{"compound": "AgCuIn2Bi4", "space_group": "P3m1", "method": "PET-OMat-S (machine-learned potential)", "enthalpy of formation [eV atom⁻¹]": 0.11}
{"compound": "Zr2NiS4", "space_group": "Cm", "method": "GFN1-xTB (tight binding)", "remark": "doubtful: it relaxed to a cell whose proportions differ from the given one's by over 8%", "calculated VBM–CBM gap [eV]": 0.27}